Simulation summary

| formula | symmetry | system | theory | remark | result | experimental value |
|---|---|---|---|---|---|---|
| Ruddlesden-Popper phase Ca$_{4}$Ti$_{3}$O$_{10}$ | - | (001) film at +2% biaxial strain, space group Pc, the ideal Ruddlesden-Popper cell's axes a ≤ b | PBEsol on r2SCAN+rVV10 geometries | not checked against measurements; the Ruddlesden-Popper cell can't hold tilts that may lower it | average Born effective charge of Ca along the a axis 2.42 e; ⟨Z*$_{bb}$⟩ of Ca 2.42 e; mean Ca Born charge Z* parallel to the c axis 2.56 e; average Born effective charge of Ti along the a axis 6.21 e; ⟨Z*$_{bb}$⟩ of Ti 6.21 e; mean Ti Born charge Z* parallel to the c axis 5.99 e | - |
| m-hafnium dioxide | - | Cu–Sr complex (Cu$_{\mathrm{i}}$–Sr$_{\mathrm{Hf}}$), charge +2, spin 1/2, about C1 symmetry, nucleus: Cu with 4 O at 1.81 to 1.83 Å and 2 Hf at 2.58 to 2.59 Å, part of the defect, 3.7 Å from the atom with the most spin | PBEsol on HSE06 geometries | - | Voronoi spin population of the atom 0.000 electrons | - |
| ordered Hf$_{0.5}$Zr$_{0.5}$O$_{2}$ | P$\bar{1}$, triclinic | As on the O site, ordered alloy, Wyckoff position 2i with 1 Hf, 2 Zr and 1 O neighbors at an average distance of 2.20 Å | DFT-r2SCAN | - | Q$_{Bader}$(As), q = +7 2.82 e; Q$_{Bader}$(As), q = +2 0.12 e | - |
| ordered AlSb$_{0.75}$As$_{0.25}$ | P$\bar{4}$3m, cubic | I on the As site, chemically ordered alloy, elemental reservoirs (Δμ$_{i}$ = 0 for all species) | r2SCAN+rVV10 with HSE06 band edges | not converged with the cell's size; not checked against measurements | midgap formation energy 1.74 eV; equilibrium charge state for a mid-gap Fermi level 2 e | - |
| pristine (10$\bar{1}$0)-oriented slab of wurtzite-phase ZnO | - | Hf atom (bonded to 4 Cl, and to 2 O of the surface) of intact adsorbed HfCl4, adsorption density 0.75 nm⁻² | PBEsol ΔSCF on r2SCAN+rVV10 geometries | its lab check passed, but had no case like this; its calibration, in a metal, may not carry over; less sure, as electrons probably drifted into a level that the hole pulls down; less sure for a transition metal in a compound | binding energy E$_{b}$ of the hafnium 4f7/2 level with respect to the vacuum level of the surface without adsorbates (calibrated to one measured line) 22.24 eV | - |
| product complex of the gas-phase abstraction Rh(Me-amd)(CO)2 + O → Rh(CH3NC(CH2)NCH3)(CO)2 + OH | - | triplet; Me-amd: N,N'-dimethylacetamidinate | PW6B95-D3(BJ)//ωB97X-D3(BJ) | not checked against measurements | relative enthalpy ΔH at 298 K (isolated reactants taken as zero) -122.4 kJ/mol | - |
| reaction Ru(CH3)Cp(CO)2* + H* → RuCp(CO)2* + CH4* on Ru(0001) precovered with 10.1 H per nm² | - | simulation cell of 1.59 nm² in the surface plane | rev-vdW-DF2 | this method missed its lab check on clean surfaces' barriers; the search may have missed a lower arrangement of the layer; the clean surface's value is doubtful; the clean surface's cell may differ in width | transition-state destabilisation relative to the clean surface, both energies referenced to the gas (positive = less stable) 0.31 eV | - |
| Mo replacing Si at a (101) twin boundary in NiSi (MnP-type) | - | 0.99 solutes per nm² of boundary | r2SCAN + Landauer transport | this method missed its lab check on pure metals' clean boundaries; a lower structure may exist; may not be converged | Δγ$_{GB}$ (specific resistance change from the clean GB) 0.24 fΩ m²; resistance-area product 1.92 fΩ m²; mean electron reflectance 54.4 %; ballistic Landauer conductance per unit area 0.2841 ×10¹⁵ S/m² | - |
| amorphous In-Ga-Zn oxide (In:Ga:Zn = 2:1:2) | - | O atom (bonded to 3 In and 1 Ga; 2.72 Å from the defect) at an O vacancy holding two H (charge 0; as two H on metals; the missing O was bonded to 1 In, 1 Ga and 1 Zn; nearest metals Ga at 1.7 Å, Zn at 2.1 Å, In at 2.2 Å, Zn at 3.4 Å and Ga at 3.5 Å) | LAK on r2SCAN geometries | such values missed their lab check; a learned potential made the glass | electric quadrupole coupling constant C_Q of the O-17 nucleus 2.51 MHz | - |
| clean monoclinic ZrO$_{2}$($\bar{1}$11) surface | - | O atom (bonded to C, and to Zr of the surface; O-C 1.27 Å, O-surface Zr 2.22 Å) of intact adsorbed dicobalt hexacarbonyl tert-butylacetylene, adsorption density 0.75 nm⁻² | r2SCAN+rVV10 | at best metastable, as a reacted form is lower | height along the surface normal, measured from the adsorbate-free slab's topmost heavy atom 1.3 Å | - |
| amorphous SiO$_{2}$ with a surface OH density of 4.1 nm⁻² | - | band of the bend of OH bonded to Si (mixed with the motion of the slab's own bonds; Si-O stretch of OH bonded to Si; the 2nd highest in wavenumber of 3 such; one mode per cell) at the reacting site before the step O-H* + Hf(NEtMe)4 → O-Hf(NEtMe)3* + HNEtMe, lateral cell size 1.5 nm² | r2SCAN+rVV10 | such values missed their lab check in r2SCAN+rVV10; one small patch, and a learned potential made the glass; less sure, as it couples to atoms that were held | band position (harmonic approximation) 870 cm⁻¹ | - |
| zinc-blende ZnS | - | P on the Zn site | DFT-HSE06 | the host's gap may be too narrow | (3+/+) charge transition level above the VBM 0.90 eV; (3+/+) charge transition level below the CBM 2.48 eV; (+/0) charge transition level above the VBM 1.91 eV; (+/0) charge transition level below the CBM 1.47 eV; (0/−) charge transition level above the VBM 2.61 eV; (0/−) charge transition level below the CBM 0.77 eV | ZnS (phase not stated): defect level above the valence band 550 meV (for P, acceptor) |
| hexagonal WSe$_{2}$ (2H, P63/mmc) with 6.25% S occupancy of the Se site (2.0×10²¹ S atoms/cm³) | - | layered bulk, periodic dopants (q = 0), undoped r2SCAN+rVV10 cell, w/o SOC | TASK on r2SCAN+rVV10 geometries | not checked against measurements; the conduction band edge is ill-defined | ΔE$_{C}$ on doping, lowest sublevel of the split edge -0.018 eV; CB-edge spectral weight in the lowest split level 37 %; ΔE of the second-lowest split CBM level (doped minus undoped) 0.031 eV; spectral weight of the second-lowest sublevel of the split CBM 50 %; shift ΔE of the third-lowest CBM-derived level upon doping 0.086 eV; spectral weight of level 3 (third-lowest in energy) of the split conduction band edge 12 % | - |
| H interstitial near the amorphous HfO$_{2}$/monolayer MoS$_{2}$ interface | - | 0.5 Å into the amorphous HfO2 from interface 2, bonded to 1 O at charge +1, bonded to 1 Hf at charge -1, Fermi level at the VBM of monolayer MoS2, against H2 molecules | HISS | one site in one model; not checked against measurements | defect formation energy in charge state +1 -2.99 eV; defect formation energy in charge state -1 3.68 eV | - |
| dmbd adsorbed on Al/Ru-terminated RuAl(110) | - | dmbd: 2,3-dimethylbutadiene | optB88-vdW//rev-vdW-DF2 | the same calculation in rev-vdW-DF2 missed its lab check | adsorbate binding energy (negative = attractive) -2.17 eV; formation energy (reference species: CH$_{4}$(g), H$_{2}$(g)) 3.58 eV | - |
| low-density amorphous InGaZnO$_{4}$ (5.24 g/cm³) | - | O atom (bonded to 1 Ga and 2 Zn; to 1 In and 2 Zn without the defect; 2.90 Å from the defect) at an O vacancy holding two H (charge 0; as two H on metals; the missing O was bonded to 1 In, 1 Ga and 1 Zn; nearest metals Ga at 1.7 Å, Zn at 2.0 Å, In at 2.6 Å, Zn at 3.0 Å and In at 3.6 Å) | LAK on r2SCAN geometries | such values missed their lab check; a learned potential made the glass; includes a lasting rearrangement of the glass | electric quadrupole coupling constant C_Q of the O-17 nucleus 3.63 MHz | - |
| 4H-silicon carbide | - | F–Be complex (F$_{\mathrm{i}}$–Be$_{\mathrm{Si}}$), 4H polytype, charge 0, spin 1/2, on the hexagonal site of Si, about Cs symmetry, nucleus: F with 1 C at 1.48 Å and 1 Be at 1.52 Å, part of the defect, 2.29 Å from the atom with the most spin | DD-PBE0 on HSE06 geometries | - | isotropic ¹⁹F hyperfine coupling constant 454 MHz; anisotropic ¹⁹F hyperfine constant b (A∥ = a + 2b) 36.3 MHz; Voronoi spin population of the atom 0.033 electrons | - |
| CH$_{3}$OH* → CH$_{3}$O* + H* on Rh(111) precovered with 3.0 PF$_{3}$/nm² | - | simulation cell of 1.01 nm² in the surface plane | r2SCAN+rVV10//rev-vdW-DF2 | the same calculation in rev-vdW-DF2 missed its lab check on clean surfaces' barriers; any barrier to entering the layer is left out; the slab's lower magnetic state isn't used | transition-state energy relative to the gas-phase reactant 0.00 eV | - |
| Mo2C | Pbcn | Bi on C's site, rich limits set by the pure elements or spontaneous vacancies, ignoring other compounds | DFT-r2SCAN | not checked against measurements | heat of solution of bulk bismuth at the Mo-rich limit 8.42 eV; heat of solution of bulk bismuth at the C-rich limit 8.93 eV | - |
| perovskite SrZrO3 with 2 Er for Zr and 1 O vacancy in 8 formula units | - | lowest arrangement found, stress-free, space group Pm | r2SCAN+rVV10 | not checked against measurements | mean Sr–X distance (X = bonded atom) 2.652 Å; shortest Sr–ligand distance 2.440 Å; Sr effective coordination number 7.2; maximum Sr displacement from the ideal position 0.30 Å; mean Zr–X distance (X = bonded atom) 2.103 Å; shortest Zr–ligand distance 2.084 Å | - |
| amorphous Ga-Zn oxide (Ga:Zn = 1:1) | - | O atom (bonded to 2 Ga and 1 Zn; 2.97 Å from the defect) at an O vacancy holding two H (charge 0; as two H on metals; the missing O was bonded to 2 Ga and 1 Zn; nearest metals Ga at 1.7 Å, Ga at 2.9 Å, Ga at 3.1 Å, Zn at 3.6 Å and Ga at 3.7 Å) | LAK on r2SCAN geometries | such values missed their lab check; a learned potential made the glass; includes a lasting rearrangement of the glass | electric quadrupole coupling constant C_Q of the O-17 nucleus 4.79 MHz | - |
| amorphous In-Ga oxide (In:Ga = 1:1) | - | O atom (bonded to 2 In and 1 Ga; 3.34 Å from the defect) at an O vacancy with one H 3.7 Å away (charge -1; as H on metal; the missing O was bonded to 1 In and 2 Ga; the metals nearest to the vacant site are In at 1.5 Å, In at 2.0 Å, In at 2.4 Å, In at 3.3 Å and Ga at 3.3 Å) | HSE06 on r2SCAN geometries | such values missed their lab check; a learned potential made the glass; it may ionize in a larger cell; metals trap two of the electrons, and in HSE06 such forms are almost never as stable as charge +1 | electric quadrupole coupling constant C_Q of the O-17 nucleus 5.34 MHz | - |
| amorphous In-Ga-Zn-O (In:Ga:Zn = 2:1:3) | - | O atom (bonded to 1 In, 1 Ga and 1 Zn at 1.87 to 2.12 Å), non-defective cell, melt-quench realization 4 | LAK on r2SCAN geometries | such values missed their lab check; a learned potential made the glass | electric quadrupole coupling constant C_Q of the O-17 nucleus 5.32 MHz | - |
| hafnon (hafnium orthosilicate) | - | Y–Ti complex (Y$_{\mathrm{Hf}}$–Ti$_{\mathrm{Hf}}$), charge 0, spin 1/2, about C1 symmetry, nucleus: Y with 8 O at 2.20 to 2.43 Å, part of the defect, 2.33 Å from the atom with the most spin | PBEsol on HSE06 geometries | - | Voronoi spin population of the atom 0.000 electrons | - |